ZnHfO2F2 [#13] by G0W0 with spin-orbit coupling => theoretical band gap 6.69 eV
LuTaC2 [R-3m] by GGA-PBE => density 12.59 g/cm³, energy above competing phases -119 meV/atom, cohesive energy 7.61 eV/atom, states at Fermi level 0.16 per eV per atom
LiF by r²SCAN => shear modulus 57.8 GPa, Young's modulus 139 GPa; vs measured: shear modulus = 46 GPa (polycrystal, 298 K), Young's modulus = 116 GPa (cubic, 293 K, polycrystal average from single-crystal data)
LiErRh2 [#225], compare: mixture by PBEsol against the same mixture => energy in PBEsol above the mixture of its competing phases 76 meV per atom
U3Cu4P4N2 [I4/mmm] by r²SCAN => density 9.57 g/cm³, energy above competing phases 41 meV/atom, cohesive energy 5.18 eV/atom, states at Fermi level 0.42 per eV per atom
WNi2Ir [#59] by r²SCAN => bulk modulus 297 GPa
Ba2GeP4 [I-42d] by DD-r²SCANH with spin-orbit coupling => excess of the least direct gap over the band gap by DD-r2SCANH 0.41 eV
Li2CuAlP2 [I-42d] by r²SCAN+rVV10 => magnetic moment 0.00 μB per atom
Rb2CuVS4 [#5] by r²SCAN+rVV10 => density 3.40 g/cm³, cohesive energy 4.04 eV/atom
half-Heusler LiMgBi [#216] by HSE06 with spin-orbit coupling => excess of the least direct gap over the band gap with spin-orbit coupling in HSE06 0.00 eV
InSBr [P21/c] by r²SCAN => formation energy -0.88 eV per atom
KRuO2F [#88] by r²SCAN => formation energy -1.59 eV per atom